DFT results

## Ga4Se3Te (space group Cm, No. 8), +1.6% uniaxial strain along [010]
r2SCAN+D3(BJ) results
theoretical minimum direct energy gap: 1.026 eV